Calculated properties

r2SCAN predicts that tetragonal Ni9SiTe2(001) [P4mm] (slab: large) has an adsorption energy of S by r2SCAN of 1.37 eV, an adsorption energy of OH by r2SCAN of 1.32 eV and an adsorption energy of S less that of OH by r2SCAN of 0.05 eV.
r2SCAN gives orthorhombic Ag3Hg(100) [Amm2] (slab: large) an adsorption energy of S by r2SCAN of -0.38 eV.